Relaxed structures from a DFT study of Ge on Al's site next to Mg on Al's site in AlN (P63mc)

They can include metastable forms and reference structures, such as a clean host or a free molecule. Learned potentials proposed many of the starting structures, and made any amorphous part.

A periodic cell (Al148GeMgN150), relaxed in r2SCAN:
300
Lattice="15.5355 0 0 -7.7677 13.4541 0 0 0 14.9367" pbc="T T T"
Al 0.001 1.792 0.001
Al 3.107 1.794 0
Al 6.213 1.793 0.001
Al 9.32 1.792 0
Al 12.427 1.791 0.001
Al -1.553 4.481 -0.001
Al 1.555 4.485 0
Al 4.66 4.484 0.001
Al 7.765 4.483 0.001
Al 3.107 7.177 0.001
Al 6.211 7.176 0.001
Al 9.317 7.177 0
Al -1.55 9.871 0.011
Al 4.659 9.867 0
Al 7.765 9.868 0.001
Al -6.215 12.558 0.001
Al 3.106 12.556 0.001
Al 6.213 12.556 0.001
N -0.001 1.794 1.902
N 3.104 1.796 1.898
N 6.214 1.794 1.901
N 9.323 1.796 1.899
N 12.428 1.793 1.901
N -1.554 4.483 1.904
N 1.553 4.482 1.899
N 4.66 4.485 1.901
N 7.767 4.484 1.901
N 10.874 4.482 1.902
N -3.109 7.166 1.886
N -0.001 7.165 1.888
N 3.106 7.176 1.902
N 6.213 7.176 1.902
N 9.321 7.175 1.906
N -4.668 9.869 1.892
N -1.554 9.867 1.917
N 1.562 9.871 1.885
N 4.663 9.867 1.898
N 7.766 9.867 1.9
N -6.216 12.558 1.901
N -3.116 12.564 1.884
N 0.009 12.563 1.884
N 3.109 12.558 1.9
N 6.214 12.557 1.901
Al 1.555 0.897 2.489
Al 4.658 0.897 2.492
Al 7.768 0.895 2.491
Al 10.873 0.895 2.49
Al 13.982 0.895 2.489
Al 0.003 3.586 2.487
Al 3.107 3.587 2.49
Al 6.212 3.586 2.491
Al 9.317 3.584 2.487
Al 12.428 3.583 2.487
Al -1.552 6.281 2.453
Al 1.554 6.276 2.489
Al 4.658 6.278 2.49
Al 7.763 6.277 2.488
Al 10.874 6.275 2.457
Al -3.117 8.964 2.464
Al 0.018 8.965 2.499
Al 3.107 8.973 2.492
Al 6.212 8.971 2.49
Al 9.318 8.974 2.49
Al -4.657 11.663 2.486
Al -1.553 11.684 2.498
Al 1.551 11.66 2.488
Al 4.659 11.66 2.49
Al 7.767 11.661 2.49
N -1.557 11.794 4.348
N 1.551 0.898 4.39
N 4.646 0.921 4.39
N 7.78 0.922 4.389
N 10.877 0.9 4.391
N 13.982 0.898 4.39
N -0.005 3.591 4.39
N 3.105 3.589 4.39
N 6.214 3.592 4.39
N 9.323 3.595 4.389
N 12.428 3.586 4.391
N -1.575 6.285 4.39
N 1.558 6.254 4.39
N 4.662 6.276 4.39
N 7.77 6.275 4.39
N 10.877 6.262 4.391
N -3.219 8.887 4.351
N 0.111 8.905 4.35
N 3.132 8.969 4.39
N 6.215 8.968 4.39
N 9.298 8.968 4.391
N -4.658 11.654 4.389
N 1.555 11.663 4.389
N 4.663 11.663 4.391
N 7.767 11.662 4.391
Al 0 1.791 4.979
Al 3.103 1.799 4.982
Al 6.213 1.793 4.976
Al 9.324 1.797 4.981
Al 12.429 1.785 4.981
Al -1.555 4.463 4.987
Al 1.558 4.478 4.984
Al 4.659 4.483 4.979
Al 7.764 4.482 4.981
Al 10.873 4.453 4.99
Ge -3.124 7.176 4.979
Al 0.037 7.191 4.982
Al 3.107 7.177 4.975
Al 6.21 7.176 4.978
Al 9.297 7.188 4.984
Al -4.69 9.866 4.984
Mg -1.533 9.886 4.97
Al 1.564 9.857 4.973
Al 4.666 9.868 4.981
Al 7.756 9.871 4.982
Al -6.211 12.557 4.978
Al -3.098 12.576 4.975
Al -0.007 12.573 4.972
Al 3.103 12.555 4.978
Al 6.214 12.558 4.98
N -0.002 1.795 6.879
N 3.103 1.796 6.883
N 6.214 1.796 6.879
N 9.324 1.798 6.881
N 12.429 1.795 6.88
N -1.556 4.486 6.88
N 1.552 4.482 6.883
N 4.659 4.485 6.88
N 7.768 4.485 6.881
N 10.875 4.484 6.882
N -3.112 7.17 6.867
N -0.001 7.171 6.882
N 3.106 7.175 6.878
N 6.215 7.176 6.879
N 9.322 7.174 6.879
N -4.665 9.862 6.882
N 1.557 9.865 6.882
N 4.664 9.867 6.882
N 7.766 9.866 6.882
N -6.215 12.557 6.879
N -3.11 12.562 6.883
N 0.002 12.562 6.882
N 3.108 12.558 6.88
N 6.214 12.558 6.88
N -1.556 9.865 7.011
Al 1.554 0.896 7.469
Al 4.66 0.897 7.469
Al 7.767 0.895 7.468
Al 10.874 0.895 7.47
Al 13.982 0.895 7.471
Al 0.003 3.585 7.473
Al 3.107 3.587 7.472
Al 6.212 3.586 7.469
Al 9.316 3.584 7.474
Al 12.428 3.583 7.477
Al -1.532 6.271 7.482
Al 1.556 6.278 7.471
Al 4.659 6.279 7.468
Al 7.762 6.277 7.472
Al 10.852 6.266 7.485
Al -3.102 9.001 7.497
Al -0.003 8.977 7.483
Al 3.106 8.971 7.468
Al 6.212 8.97 7.471
Al 9.317 8.973 7.476
Al -4.657 11.664 7.469
Al -1.553 11.659 7.48
Al 1.549 11.659 7.465
Al 4.659 11.661 7.469
Al 7.767 11.661 7.47
N 1.552 0.897 9.369
N 4.658 0.901 9.37
N 7.769 0.902 9.369
N 10.875 0.898 9.369
N 13.981 0.898 9.37
N -0.003 3.589 9.371
N 3.106 3.589 9.371
N 6.214 3.59 9.369
N 9.322 3.59 9.372
N 12.428 3.588 9.372
N -1.56 6.281 9.371
N 1.553 6.276 9.371
N 4.661 6.279 9.368
N 7.769 6.279 9.37
N 10.876 6.278 9.371
N -3.125 8.954 9.389
N 0.014 8.96 9.389
N 3.111 8.968 9.369
N 6.214 8.968 9.371
N 9.317 8.968 9.373
N -4.662 11.658 9.371
N -1.555 11.677 9.388
N 1.554 11.661 9.37
N 4.661 11.661 9.369
N 7.767 11.66 9.37
Al -1.551 9.868 9.935
Al -0.001 1.793 9.96
Al 3.106 1.795 9.958
Al 6.214 1.794 9.957
Al 9.321 1.793 9.959
Al 12.428 1.791 9.961
Al -1.554 4.483 9.964
Al 1.554 4.484 9.96
Al 4.66 4.485 9.959
Al 7.766 4.484 9.961
Al 10.874 4.481 9.965
Al -3.11 7.174 9.98
Al 0.004 7.176 9.967
Al 3.107 7.176 9.958
Al 6.212 7.176 9.96
Al 9.318 7.177 9.964
Al -4.667 9.867 9.968
Al 1.558 9.867 9.962
Al 4.66 9.867 9.958
Al 7.764 9.867 9.961
Al -6.215 12.557 9.958
Al -3.108 12.561 9.962
Al 0.001 12.561 9.961
Al 3.106 12.556 9.957
Al 6.213 12.557 9.959
N -1.555 9.866 11.848
N -0.001 1.794 11.859
N 3.105 1.795 11.858
N 6.214 1.796 11.857
N 9.322 1.795 11.858
N 12.428 1.794 11.86
N -1.554 4.484 11.861
N 1.553 4.484 11.859
N 4.66 4.485 11.859
N 7.767 4.485 11.86
N 10.874 4.485 11.862
N -3.109 7.172 11.873
N -0.001 7.171 11.864
N 3.107 7.175 11.857
N 6.214 7.175 11.859
N 9.321 7.174 11.862
N -4.664 9.867 11.865
N 1.556 9.867 11.861
N 4.662 9.867 11.858
N 7.767 9.866 11.86
N -6.217 12.558 11.857
N -3.111 12.56 11.862
N 0.002 12.56 11.861
N 3.109 12.559 11.856
N 6.214 12.558 11.859
Al 1.553 0.897 12.448
Al 4.66 0.899 12.447
Al 7.767 0.898 12.447
Al 10.874 0.896 12.448
Al 13.982 0.896 12.449
Al 0.001 3.587 12.449
Al 3.107 3.587 12.448
Al 6.213 3.587 12.448
Al 9.319 3.586 12.449
Al 1.555 6.278 12.448
Al 4.659 6.278 12.449
Al -3.104 8.975 12.447
Al -0.002 8.973 12.442
Al 3.108 8.969 12.447
Al 6.213 8.97 12.448
Al -4.663 11.663 12.448
Al -1.554 11.659 12.441
Al 1.555 11.662 12.445
Al 4.66 11.66 12.447
Al 7.767 11.661 12.448
Al 12.428 3.586 12.45
Al -1.552 6.276 12.453
Al 7.765 6.278 12.45
Al 10.871 6.277 12.454
Al 9.319 8.97 12.451
N 1.553 0.897 14.347
N 4.66 0.9 14.344
N 7.767 0.9 14.344
N 10.875 0.897 14.347
N 13.982 0.897 14.349
N 0 3.587 14.349
N 3.107 3.588 14.347
N 6.213 3.588 14.348
N 9.32 3.588 14.349
N -1.553 6.274 14.349
N 1.556 6.277 14.346
N 4.66 6.278 14.349
N -0.002 8.971 14.345
N 3.109 8.968 14.345
N 6.214 8.969 14.348
N 9.318 8.968 14.349
N -4.664 11.662 14.344
N -1.554 11.659 14.343
N 1.556 11.662 14.341
N 4.661 11.661 14.347
N 7.767 11.661 14.348
N 12.428 3.587 14.351
N 7.766 6.278 14.351
N 10.87 6.276 14.353
N -3.106 8.972 14.351
Al 10.873 4.48 14.935
Al -3.107 7.175 14.923
Al 0.003 7.177 14.93
Al -4.663 9.871 14.931
Al 1.556 9.869 14.931
Al -3.108 12.559 14.931
Al 0.002 12.558 14.931

A periodic cell (Al148GeMgN150, charge -2), relaxed in r2SCAN:
300
Lattice="15.5355 0 0 -7.7677 13.4541 0 0 0 14.9367" pbc="T T T"
Al 3.11 1.791 0.001
Al -1.553 4.484 -0.001
Al 1.551 4.484 0.002
Al 4.656 4.488 0.003
Al 10.879 4.485 -0.001
Al -3.107 7.172 0.004
Al 3.11 7.179 0.002
Al 9.322 7.175 0
Al -6.221 12.558 0.001
Ge 3.146 12.561 0.056
N -0.012 1.789 1.901
N 3.104 1.794 1.902
N 6.219 1.794 1.905
N 9.337 1.787 1.899
N 12.409 1.783 1.899
N -1.554 4.482 1.899
N 1.551 4.484 1.902
N 4.656 4.487 1.904
N 7.767 4.485 1.898
N 10.876 4.485 1.902
N -3.109 7.172 1.904
N 0 7.175 1.899
N 3.106 7.182 1.905
N 6.212 7.176 1.899
N 9.321 7.175 1.901
N -4.663 9.865 1.901
N -1.558 9.861 1.906
N 1.554 9.881 1.908
N 4.659 9.884 1.895
N 7.765 9.867 1.9
N 6.196 12.548 1.9
N -6.221 12.559 1.901
N -3.114 12.557 1.902
N 0.008 12.547 2.045
Al 1.548 0.896 2.486
Al 4.668 0.893 2.484
Al 7.783 0.88 2.508
Al 13.96 0.886 2.492
Al -0.004 3.584 2.487
Al 3.106 3.587 2.489
Al 6.215 3.583 2.486
Al 9.321 3.577 2.487
Al 12.425 3.578 2.489
Al -1.553 6.278 2.487
Al 1.553 6.282 2.488
Al 4.658 6.282 2.489
Al 7.766 6.277 2.486
Al 10.874 6.276 2.491
Al -3.105 8.97 2.49
Al 0.003 8.977 2.489
Al 3.104 8.99 2.495
Al 6.206 8.974 2.488
Al 9.319 8.971 2.488
Al -4.662 11.663 2.486
Al -1.548 11.666 2.503
Al 7.758 11.663 2.49
Al 10.865 0.899 2.601
Al 1.515 11.647 2.65
Al 4.659 11.657 2.602
N 3.088 12.545 2.796
N 1.554 0.899 4.388
N 4.655 0.899 4.391
N 7.764 0.917 4.422
N 13.982 0.898 4.398
N 0.002 3.589 4.388
N 3.105 3.588 4.39
N 6.208 3.594 4.389
N 9.307 3.614 4.39
N 12.442 3.61 4.389
N -1.556 6.277 4.387
N 1.552 6.273 4.389
N 4.66 6.275 4.39
N 7.767 6.28 4.386
N 10.873 6.281 4.39
N -0.015 8.943 4.393
N 6.225 8.945 4.388
N -3.114 8.964 4.392
N 3.108 8.964 4.402
N 9.321 8.968 4.389
N -4.668 11.658 4.388
N -1.599 11.651 4.412
N 7.792 11.66 4.39
N 10.873 1.035 4.514
N 4.781 11.589 4.512
N 1.439 11.58 4.557
Al 3.103 12.553 4.765
Al 0 1.794 4.976
Al 3.106 1.795 4.977
Al 6.209 1.799 4.98
Al 9.303 1.83 5.021
Al 12.443 1.825 5.014
Al -1.549 4.491 4.978
Al 1.553 4.483 4.979
Al 4.658 4.484 4.978
Al 7.761 4.492 4.976
Al 10.874 4.484 4.973
Al -3.109 7.174 4.977
Al -0.006 7.166 4.979
Al 3.107 7.172 4.977
Al 6.217 7.167 4.978
Al 9.32 7.176 4.976
Al 1.533 9.825 5.03
Al 4.679 9.835 5.017
Al -4.662 9.867 4.976
Al -1.557 9.864 4.981
Al 7.765 9.867 4.974
Al -6.208 12.558 4.977
Al -3.123 12.557 4.983
Al -0.045 12.558 5
Al 6.249 12.555 5.015
N 3.11 12.558 6.819
N 0.011 1.801 6.875
N 3.104 1.797 6.877
N 6.197 1.804 6.88
N 9.297 1.815 6.911
N 12.455 1.814 6.904
N -1.549 4.49 6.879
N 1.554 4.483 6.879
N 4.657 4.485 6.879
N 7.761 4.492 6.877
N 10.875 4.489 6.875
N -3.108 7.174 6.879
N -0.003 7.165 6.88
N 3.107 7.159 6.877
N 6.216 7.168 6.879
N 9.32 7.176 6.879
N 1.55 9.826 6.917
N 4.664 9.833 6.906
N -4.663 9.866 6.878
N -1.558 9.861 6.883
N 7.77 9.864 6.876
N -6.209 12.56 6.879
N -3.12 12.56 6.884
N -0.034 12.572 6.901
N 6.243 12.57 6.905
Al 10.875 0.886 7.404
Al 1.558 11.667 7.395
Al 4.65 11.666 7.405
Al 1.555 0.898 7.468
Al 4.655 0.899 7.468
Al 7.752 0.902 7.47
Al 13.995 0.905 7.471
Al 0.001 3.589 7.469
Al 3.106 3.587 7.469
Al 6.211 3.591 7.468
Al 9.318 3.6 7.472
Al 12.43 3.598 7.472
Al -1.554 6.278 7.472
Al 1.552 6.276 7.47
Al 4.661 6.276 7.469
Al 7.767 6.278 7.471
Al 10.874 6.279 7.467
Al -3.109 8.969 7.468
Al -0.009 8.959 7.477
Al 3.108 8.951 7.476
Al 6.221 8.962 7.474
Al 9.321 8.969 7.468
Al -4.663 11.66 7.472
Al -1.563 11.66 7.472
Al 7.777 11.658 7.472
N 10.878 0.907 9.321
N 1.548 11.658 9.323
N 4.67 11.655 9.324
N 1.555 0.897 9.369
N 4.654 0.899 9.364
N 7.754 0.902 9.359
N 13.995 0.905 9.359
N 0.001 3.59 9.37
N 3.106 3.588 9.37
N 6.213 3.593 9.366
N 9.32 3.607 9.362
N 12.429 3.604 9.364
N -1.554 6.279 9.371
N 1.552 6.276 9.37
N 4.662 6.277 9.369
N 7.769 6.28 9.371
N 10.875 6.283 9.367
N -3.112 8.967 9.367
N -0.012 8.959 9.366
N 3.109 8.953 9.361
N 6.228 8.961 9.366
N 9.324 8.968 9.369
N -4.663 11.658 9.369
N -1.564 11.655 9.367
N 7.781 11.653 9.365
Al 9.319 1.797 9.913
Al 12.43 1.797 9.919
Al 1.552 9.866 9.919
Al 4.661 9.863 9.921
Al 0 12.557 9.939
Al 3.109 12.559 9.885
Al 6.218 12.558 9.919
Al 0.002 1.795 9.961
Al 3.108 1.793 9.962
Al 6.21 1.795 9.957
Al -1.554 4.487 9.962
Al 1.553 4.485 9.962
Al 4.661 4.484 9.961
Al 7.767 4.485 9.963
Al 10.874 4.488 9.96
Al -3.108 7.177 9.961
Al -0.001 7.176 9.965
Al 3.107 7.173 9.963
Al 6.215 7.174 9.962
Al 9.322 7.176 9.961
Al -4.66 9.867 9.962
Al -1.556 9.865 9.958
Al 7.771 9.865 9.96
Al -6.212 12.557 9.962
Al -3.108 12.558 9.959
N 6.201 1.802 11.844
N 9.314 1.809 11.794
N 12.446 1.805 11.81
N 1.557 9.849 11.806
N 4.661 9.849 11.811
N -1.553 9.857 11.846
N -3.115 12.563 11.847
N -0.002 12.562 11.837
N 3.124 12.567 11.769
N 6.231 12.567 11.809
N 0.004 1.797 11.859
N 3.105 1.796 11.86
N -1.551 4.488 11.86
N 1.553 4.485 11.861
N 4.658 4.486 11.858
N 7.766 4.487 11.86
N 10.877 4.488 11.856
N -3.107 7.175 11.859
N 0.001 7.174 11.862
N 3.107 7.169 11.858
N 6.215 7.173 11.86
N 9.322 7.176 11.86
N -4.66 9.866 11.861
N 7.769 9.867 11.859
N -6.213 12.559 11.859
Al 7.774 0.911 12.441
Al 10.872 0.908 12.356
Al 13.975 0.894 12.427
Al -0.001 3.587 12.45
Al 9.324 3.578 12.444
Al 12.427 3.58 12.443
Al 0.009 8.982 12.442
Al 3.106 8.976 12.432
Al 6.207 8.975 12.443
Al 1.579 11.659 12.379
Al 4.669 11.658 12.361
Al 7.761 11.666 12.444
Al 1.553 0.897 12.451
Al 4.665 0.896 12.451
Al 3.107 3.587 12.451
Al 6.213 3.585 12.453
Al -1.552 6.281 12.452
Al 1.554 6.28 12.452
Al 4.66 6.279 12.451
Al 7.768 6.277 12.452
Al 10.876 6.277 12.451
Al -3.101 8.971 12.455
Al 9.322 8.972 12.452
Al -4.657 11.664 12.454
Al -1.555 11.658 12.457
N 10.871 0.987 14.207
N 1.672 11.586 14.211
N 4.756 11.61 14.21
N 4.659 0.9 14.35
N 13.975 0.894 14.334
N 7.774 1.026 14.295
N 0 3.586 14.349
N 6.2 3.609 14.35
N 9.33 3.617 14.343
N 12.436 3.592 14.345
N 4.659 6.278 14.35
N 7.768 6.282 14.349
N 10.877 6.28 14.35
N 0.01 8.975 14.346
N 3.123 8.951 14.338
N 6.22 8.961 14.343
N 9.32 8.969 14.35
N -1.652 11.602 14.309
N 7.772 11.664 14.345
N 1.549 0.901 14.35
N 3.103 3.589 14.35
N -1.55 6.279 14.351
N 1.554 6.276 14.351
N -3.116 8.95 14.351
N -4.682 11.662 14.35
Al -0.012 1.788 14.935
Al 6.231 1.801 14.93
Al 9.323 1.804 14.916
Al 12.408 1.783 14.926
Al 7.768 4.483 14.932
Al 0.004 7.187 14.935
Al 6.214 7.175 14.935
Al -4.658 9.869 14.935
Al -1.56 9.874 14.932
Al 1.58 9.886 14.929
Al 4.664 9.876 14.921
Al 7.765 9.87 14.933
Al -3.105 12.545 14.93
Al 6.202 12.549 14.928
Mg 0.035 12.555 14.929

A periodic cell (Al148GeMgN150, charge +1, net moment 1 μB), relaxed in HSEsol:
300
Lattice="15.4668 0 0 -7.7334 13.3947 0 0 0 14.8366" pbc="T T T"
Al 0.007 1.794 0.002
Al 3.092 1.787 -0.001
Al 6.178 1.79 -0.001
Al 9.255 1.804 0.007
Al 12.394 1.8 0.007
Al 4.639 4.465 -0.001
Al 10.825 4.471 0
Al 3.089 7.133 0.002
Al 6.189 7.14 0.001
Al 9.28 7.145 -0.001
Al -4.641 9.822 -0.001
Al -1.553 9.821 0
Al 1.545 9.798 0.007
Al 4.636 9.778 0.023
Al 7.736 9.821 0.004
Al -6.182 12.501 0.001
Al -0.029 12.514 0.007
Ge 3.07 12.515 0.017
Al 6.223 12.527 0.023
N 0.013 1.809 1.89
N 3.096 1.788 1.889
N 6.184 1.787 1.888
N 9.266 1.806 1.888
N 12.37 1.787 1.891
N -1.549 4.467 1.888
N 1.546 4.465 1.887
N 4.64 4.462 1.889
N 7.733 4.463 1.886
N 10.826 4.467 1.89
N -3.094 7.144 1.888
N -0.003 7.144 1.888
N 3.079 7.121 1.89
N 6.198 7.121 1.889
N 9.282 7.143 1.889
N 4.635 9.699 1.881
N -4.638 9.821 1.889
N -1.549 9.822 1.89
N 1.544 9.824 1.891
N 7.735 9.822 1.895
N -6.162 12.503 1.889
N -3.093 12.502 1.886
N -0.024 12.503 1.888
N 2.979 12.568 1.852
N 6.292 12.567 1.881
Mg 4.651 11.602 2.407
Al 1.55 0.895 2.469
Al 4.638 0.893 2.471
Al 7.725 0.898 2.474
Al 10.808 0.933 2.478
Al 13.943 0.914 2.473
Al 0.003 3.583 2.473
Al 3.092 3.572 2.47
Al 6.185 3.573 2.471
Al 9.275 3.586 2.475
Al 12.373 3.58 2.474
Al 1.538 6.242 2.473
Al 4.64 6.246 2.469
Al 7.74 6.244 2.472
Al -1.55 6.253 2.471
Al 10.828 6.254 2.472
Al -3.096 8.927 2.472
Al -0.008 8.925 2.474
Al 3.087 8.899 2.473
Al 6.194 8.904 2.47
Al 9.283 8.928 2.472
Al -4.631 11.606 2.472
Al -1.562 11.605 2.475
Al 1.502 11.604 2.478
Al 7.759 11.615 2.47
N 1.547 0.893 4.363
N 4.641 0.892 4.362
N 7.734 0.892 4.364
N 10.823 0.895 4.362
N 13.924 0.906 4.368
N -0.001 3.578 4.364
N 3.092 3.572 4.362
N 6.188 3.571 4.362
N 9.281 3.574 4.364
N 12.372 3.572 4.364
N 1.541 6.248 4.364
N 7.739 6.246 4.363
N -1.548 6.252 4.362
N 4.64 6.25 4.363
N 10.828 6.25 4.363
N -3.093 8.928 4.363
N -0.001 8.931 4.364
N 3.084 8.919 4.368
N 6.196 8.918 4.367
N 9.283 8.928 4.363
N -4.633 11.606 4.363
N -1.548 11.607 4.364
N 1.542 11.61 4.362
N 7.748 11.606 4.367
N 4.643 11.607 4.584
Al 0.01 1.799 4.947
Al 3.095 1.787 4.943
Al 6.183 1.788 4.945
Al 9.271 1.797 4.95
Al -1.547 4.468 4.946
Al 1.547 4.464 4.947
Al 4.639 4.462 4.943
Al 7.732 4.464 4.947
Al 10.827 4.468 4.947
Al -3.094 7.144 4.946
Al -0.003 7.142 4.946
Al 3.087 7.128 4.947
Al 6.193 7.129 4.946
Al 9.283 7.142 4.946
Al -4.638 9.821 4.946
Al -1.55 9.82 4.947
Al 7.741 9.818 4.947
Al -6.171 12.503 4.946
Al -3.093 12.503 4.947
Al -0.014 12.504 4.95
Al 12.376 1.793 4.95
Al 4.642 9.744 4.961
Al 1.542 9.817 4.95
Al 3.032 12.537 4.979
Al 6.256 12.539 4.961
N 0.001 1.787 6.837
N 3.094 1.786 6.834
N 6.187 1.786 6.835
N 9.281 1.785 6.838
N 12.372 1.786 6.84
N -1.547 4.465 6.836
N 1.547 4.464 6.836
N 4.64 4.464 6.834
N 7.733 4.463 6.837
N 10.826 4.465 6.837
N -3.094 7.144 6.836
N -0.001 7.144 6.836
N 3.092 7.142 6.837
N 6.187 7.142 6.836
N 9.28 7.143 6.836
N -4.64 9.823 6.836
N -1.547 9.823 6.837
N 1.545 9.824 6.84
N 4.64 9.819 6.847
N 7.734 9.822 6.838
N -6.185 12.502 6.836
N -3.093 12.503 6.837
N 0 12.501 6.838
N 6.19 12.504 6.847
N 3.09 12.503 6.856
Al 1.549 0.894 7.419
Al 4.639 0.894 7.418
Al 7.73 0.895 7.42
Al 10.826 0.907 7.431
Al 13.922 0.905 7.425
Al 0.001 3.575 7.419
Al 3.094 3.571 7.418
Al 6.185 3.572 7.418
Al 9.279 3.576 7.42
Al 12.373 3.578 7.419
Al 1.544 6.248 7.419
Al 4.64 6.247 7.419
Al 7.735 6.249 7.419
Al -1.548 6.251 7.418
Al 10.827 6.252 7.418
Al -3.095 8.929 7.418
Al -0.005 8.927 7.419
Al 3.083 8.921 7.425
Al 6.198 8.921 7.424
Al 9.284 8.927 7.418
Al -4.638 11.608 7.419
Al -1.551 11.607 7.42
Al 1.534 11.602 7.431
Al 4.644 11.606 7.424
Al 7.746 11.602 7.424
N 1.547 0.893 9.308
N 4.639 0.893 9.308
N 7.732 0.893 9.31
N 10.826 0.893 9.319
N 13.92 0.892 9.313
N -0.001 3.572 9.309
N 3.093 3.572 9.308
N 6.186 3.572 9.308
N 9.279 3.572 9.309
N 12.373 3.573 9.309
N -1.548 6.251 9.308
N 1.546 6.251 9.309
N 4.64 6.25 9.308
N 7.733 6.251 9.308
N 10.826 6.251 9.308
N -3.094 8.93 9.308
N -0.001 8.929 9.309
N 3.094 8.93 9.313
N 6.185 8.93 9.312
N 9.279 8.93 9.307
N -4.641 11.608 9.308
N -1.548 11.609 9.309
N 1.546 11.609 9.319
N 4.641 11.608 9.313
N 7.732 11.61 9.312
Al 0.004 1.788 9.891
Al 3.093 1.787 9.89
Al 6.183 1.788 9.89
Al 9.274 1.791 9.889
Al 12.376 1.792 9.89
Al -1.546 4.467 9.89
Al 1.547 4.464 9.89
Al 4.639 4.464 9.89
Al 7.731 4.466 9.889
Al 10.826 4.468 9.889
Al -3.095 7.144 9.89
Al -0.002 7.142 9.89
Al 3.093 7.139 9.891
Al 6.186 7.14 9.891
Al 9.28 7.144 9.89
Al -4.641 9.822 9.89
Al -1.55 9.821 9.889
Al 1.543 9.817 9.89
Al 4.641 9.82 9.895
Al 7.736 9.821 9.891
Al -6.184 12.504 9.891
Al -3.096 12.503 9.889
Al -0.007 12.504 9.889
Al 3.095 12.501 9.888
Al 6.189 12.502 9.895
N -0.001 1.786 11.78
N 3.092 1.786 11.781
N 6.185 1.786 11.781
N 9.278 1.787 11.783
N 12.372 1.787 11.783
N -1.548 4.465 11.78
N 1.546 4.465 11.779
N 4.639 4.465 11.781
N 7.732 4.465 11.78
N 10.826 4.466 11.779
N -3.095 7.144 11.78
N -0.001 7.144 11.78
N 3.093 7.144 11.78
N 6.185 7.144 11.78
N 9.279 7.145 11.78
N -4.642 9.823 11.78
N -1.548 9.823 11.779
N 1.545 9.823 11.783
N 4.639 9.827 11.791
N 7.732 9.823 11.78
N -6.188 12.502 11.78
N -3.095 12.502 11.78
N -0.002 12.502 11.783
N 3.095 12.501 11.786
N 6.182 12.5 11.791
Al 10.825 0.898 12.328
Al 1.541 11.607 12.328
Al 1.547 0.894 12.363
Al 4.637 0.894 12.361
Al 7.727 0.896 12.36
Al 13.924 0.898 12.361
Al 0 3.574 12.361
Al 3.092 3.572 12.362
Al 6.184 3.574 12.361
Al 9.278 3.578 12.358
Al 12.373 3.578 12.36
Al 1.545 6.249 12.361
Al 4.639 6.25 12.363
Al -1.549 6.252 12.361
Al 7.733 6.252 12.361
Al 10.826 6.253 12.361
Al -3.096 8.929 12.361
Al -0.006 8.927 12.36
Al 3.091 8.924 12.361
Al 6.19 8.927 12.361
Al 9.28 8.929 12.363
Al -4.641 11.608 12.361
Al -1.553 11.606 12.358
Al 4.641 11.608 12.354
Al 7.737 11.607 12.361
N 10.823 0.878 14.247
N 13.918 0.901 14.249
N -0.003 3.575 14.25
N 9.283 3.571 14.249
N 1.542 6.251 14.25
N 7.735 6.251 14.25
N 3.085 8.927 14.249
N 6.188 8.934 14.249
N -4.64 11.607 14.25
N -1.544 11.606 14.249
N 1.558 11.619 14.247
N 7.73 11.605 14.249
N 1.545 0.892 14.254
N 4.64 0.892 14.252
N 7.733 0.893 14.253
N 3.092 3.572 14.253
N 6.187 3.572 14.252
N 12.367 3.569 14.252
N -1.55 6.252 14.251
N 4.64 6.253 14.254
N 10.826 6.251 14.252
N -3.095 8.93 14.252
N -0.001 8.936 14.252
N 9.279 8.93 14.253
N 4.613 11.624 14.291
Al -1.547 4.468 14.834
Al 1.545 4.465 14.834
Al 7.731 4.468 14.834
Al -3.096 7.145 14.835
Al -0.003 7.142 14.834
Al -3.098 12.501 14.834
